crystal & symmetry & functional & largest site-resolved magnetic moment [μB] & spontaneous magnetization [T] & energy of the lowest non-ferromagnetic order relative to the ferromagnetic state [meV per magnetic atom] \\
\hline
MnTc2O6 & P-31m & r²SCAN & 2.40 & 0.00 & -22.4 \\